Computed values

magnesium orthogermanate (space group Fd-3m, No. 227), Si dopant on an O site (Si_O), 1 out of 32 by MACE-MPA-0 (machine-learned potential) => ΔE_sub 8.7 eV
RuSn₂ (space group I4/mcm, No. 140) by MS-B86bl => density of states within about 0.4 eV of the Fermi energy 0.664 states/eV per atom
AgCu₄Zn₈ (space group C2/m, No. 12), neutral Zn vacancy defect (Vac_Zn) (site 3 of 4), calculated in a cell of 26 atoms by DFT-HSE06 => density of states within about 0.4 eV of the Fermi energy 0.228 states/eV per atom
Ti₆Bi₂N (space group P-3m1, No. 164), neutral H interstitial (Hᵢ), 27-atom simulation cell, with respect to the elemental phases by DFT-HSE06 (remark: doubtful: it includes the strain energy of another functional's geometry) => E_f -0.9 eV
CsHg₂InSe₄ (space group I222, No. 23), As dopant on a Se site (As_Se), 1 out of 16 by DFT-HSE06 => computed widest gap in the density of states around EF 1.659 eV, computed highest occupied to lowest unoccupied eigenvalue gap 1.659 eV, net spin magnetization integrated over the cell 1 μB, largest local spin magnetic moment μ_spin 0.481 μB
ScZrBi (space group I4/mmm), neutral Sc vacancy, 30-atom cell, from the pure elements by DFT (LDA) => E_f 1.9 eV
tellurium trioxide (space group C2/m, No. 12) by HSE06+D3 => average interlayer spacing 4.859 Å
MoAl₁₂ (space group Im-3, No. 204), Ni dopant on an Al site (Ni_Al), x_Ni = 8.33% by rVV10 => density of states within about 0.4 eV of the Fermi energy 0.512 states/eV per atom
Ta2Ni4AlGe5 (space group I4/mmm) by optB88-vdW (remark: doubtful: it includes the strain energy of another functional's geometry) => heat of formation 0.0 eV atom⁻¹
Ba8Bi5Te (space group I-4), Mn substituting for Bi (site 2 of 2), 1 in 10 by DFT-HSE06 (remark: doubtful: it includes the strain energy of another functional's geometry) => ΔE_sub 2.5 eV
Ba₂S (space group P4/nmm, No. 129), neutral S self-interstitial (Sᵢ), supercell of 24 atoms, under barium-rich conditions by DFT-r2SCAN => E_f 0.0 eV
Mg₁₅Si (space group P-6m2, No. 187), neutral Si self-interstitial (Siᵢ), supercell of 48 atoms, under silicon-rich conditions by DFT-PBEsol => E_f 0.5 eV
La₂Zn₂Al₃ (space group Cmcm, No. 63), Y dopant on a La site (Y_La) (12-fold site), x_Y = 12.5% by r2SCAN+SOC => density of states within about 0.4 eV of the Fermi energy 0.487 states/eV per atom
GdPdAl (space group P-62m) by DFT-HSE06 => computed band gap 0.0 eV
alpha-cristobalite germania (space group P4₁2₁2, No. 92), Ag dopant on a Ge site (Ag_Ge), 1 out of 8 by DFT-HSE06 => computed widest gap in the density of states around EF 2.145 eV, computed highest occupied to lowest unoccupied eigenvalue gap 0.622 eV, net spin magnetization integrated over the cell 1 μB, largest local spin magnetic moment μ_spin 0.301 μB [experiment: undoped GeO2 (amorphous): optical gap 5.6 eV (absorption edge, fused glass)]
KAuCdS₂ (space group P2/c, No. 13) by DFT-PBEsol => effective mass of electrons 0.40 m₀